{"formula": "Ti₆Sn₂O", "sg": "Fm3̄m, No. 225", "case": "neutral missing Sn atom, 36-site supercell, all Δμ = 0 relative to the elemental phases", "xc": "r2SCAN+D3(BJ)-ATM", "defect formation energy [eV]": 3.14}